Simulation summary

In4As3N (#221) was studied in HISS (remark: doubtful: the cell and its end members may not have kept one structure), where its ΔE_mix vs. Fm-3m InN and Fm-3m InAs equals 355.6 meV/atom.